Computed values

Compound & Space group & Case & Functional & Remark & Result \\
\hline
KGeP & R3m & - & DFT (PBEsol) & - & average electron effective mass 0.31 m_e \\
AlGa3NP3 & Pmm2 & - & SCAN+rVV10 & - & calculated bandgap 1.07 eV \\
PdRhTi4 & P4/mmm & - & HSE06 hybrid DFT & - & N(E) within ~0.2 eV of EF 0.452 states/eV per atom \\
Y5Zn & P4/mmm & - & WC & - & calculated bandgap 0.00 eV \\
ScIn3AlN5 & R3m & +1% uniaxial strain along [1-100] & HSE06 hybrid DFT & without LO-TO splitting & highest-frequency Γ mode without LO–TO splitting 753 cm⁻¹ \\
Na2HgS2 & I4/mmm & - & DFT (PBEsol) & - & average electron effective mass 0.35 m_e \\
Hg2Cd2SeS2Te & Pm & +2% uniaxial strain along [010] & r2SCAN meta-GGA & - & E_strain 1.503 meV per atom; uniaxial stress σ (positive in tension) 0.836 GPa \\
ordered MgSe0.5Te0.5 & R-3m & - & SOGGA11 & - & static relative permittivity 16.1 \\